First-principles data

N(CH3)3 adsorbed on Al/Cu-terminated θ-CuAl2(101) by detailed balance with unit sticking on optB88-vdW//rev-vdW-DF2 (remark: the same calculation in rev-vdW-DF2 missed its lab check on binding energies) → log10 of the desorption rate constant in s⁻¹ (200 °C) 5.9, log10 of the desorption rate constant in s⁻¹ (300 °C) 7.6, log10 of the desorption rate constant in s⁻¹ (400 °C) 8.9
CH$_2$CCH$_2$/HfN(100) with mixed Hf/N termination by detailed balance with unit sticking on rev-vdW-DF2 (remark: this method missed its lab check on binding energies) → log10 of the desorption rate constant in s⁻¹ (200 °C) -3.5, log10 of the desorption rate constant in s⁻¹ (300 °C) 0.1, log10 of the desorption rate constant in s⁻¹ (400 °C) 2.6
Al(CH$_3$)$_2$F/Ni$_2$Al$_3$(10$\bar{1}$1) (Al-terminated) by detailed balance with unit sticking on rev-vdW-DF2 (remark: this method missed its lab check on binding energies) → log10 of the desorption rate constant in s⁻¹ (200 °C) -0.5, log10 of the desorption rate constant in s⁻¹ (300 °C) 2.6, log10 of the desorption rate constant in s⁻¹ (400 °C) 4.6
CO/NiAl(100) (Al-terminated) by detailed balance with unit sticking on RPBE//rev-vdW-DF2 (remark: the same calculation in rev-vdW-DF2 missed its lab check on binding energies) → log10 of the desorption rate constant in s⁻¹ (200 °C) 5.6, log10 of the desorption rate constant in s⁻¹ (300 °C) 7.6, log10 of the desorption rate constant in s⁻¹ (400 °C) 8.9
AlH3(N(CH3)3) adsorbed on Al/Cu-terminated η2-CuAl(001) (axes b < c < a) by detailed balance with unit sticking on r2SCAN+rVV10//rev-vdW-DF2 (remark: the same calculation in rev-vdW-DF2 missed its lab check on binding energies) → log10 of the desorption rate constant in s⁻¹ (200 °C) -7.4, log10 of the desorption rate constant in s⁻¹ (300 °C) -3.0, log10 of the desorption rate constant in s⁻¹ (400 °C) 0.1
SiI$_4$(ads) on HfSi(210) (Si-term., b < c < a) by detailed balance with unit sticking on optB88-vdW//rev-vdW-DF2 (remark: the same calculation in rev-vdW-DF2 missed its lab check on binding energies; an adsorbate has partly split; a pose with a barely broken bond is lower; some starts fell apart, so it may be short-lived) → log10 of the desorption rate constant in s⁻¹ (200 °C) -20.2, log10 of the desorption rate constant in s⁻¹ (300 °C) -13.9, log10 of the desorption rate constant in s⁻¹ (400 °C) -9.4
Pt(CH3)2(CO)2 adsorbed on Pt(111) by detailed balance with unit sticking on optB88-vdW//rev-vdW-DF2 (remark: the same calculation in rev-vdW-DF2 missed its lab check on binding energies) → log10 of the desorption rate constant in s⁻¹ (200 °C) -10.3, log10 of the desorption rate constant in s⁻¹ (300 °C) -5.3, log10 of the desorption rate constant in s⁻¹ (400 °C) -1.9
CF2O adsorbed on Ir(100) by detailed balance with unit sticking on r2SCAN+rVV10//rev-vdW-DF2 (remark: the same calculation in rev-vdW-DF2 missed its lab check on binding energies) → log10 of the desorption rate constant in s⁻¹ (200 °C) 7.9, log10 of the desorption rate constant in s⁻¹ (300 °C) 9.4, log10 of the desorption rate constant in s⁻¹ (400 °C) 10.5
CH$_2$CNH on the Ni/Si-terminated NiSi(010) surface (b < a < c setting) by detailed balance with unit sticking on RPBE//rev-vdW-DF2 (remark: the same calculation in rev-vdW-DF2 missed its lab check on binding energies) → log10 of the desorption rate constant in s⁻¹ (200 °C) -1.0, log10 of the desorption rate constant in s⁻¹ (300 °C) 2.4, log10 of the desorption rate constant in s⁻¹ (400 °C) 4.7
HCOOH on Rh(100) by detailed balance with unit sticking on r2SCAN+rVV10//rev-vdW-DF2 (remark: the same calculation in rev-vdW-DF2 missed its lab check on binding energies) → log10 of the desorption rate constant in s⁻¹ (200 °C) 6.1, log10 of the desorption rate constant in s⁻¹ (300 °C) 7.8, log10 of the desorption rate constant in s⁻¹ (400 °C) 9.0
Al(Me-amd)(CH3)2 adsorbed on Ru(10-11), Me-amd: N,N'-dimethylacetamidinate by detailed balance with unit sticking on rev-vdW-DF2 (remark: this method missed its lab check on binding energies; some starts fell apart, so it may be short-lived) → log10 of the desorption rate constant in s⁻¹ (400 °C) -1.1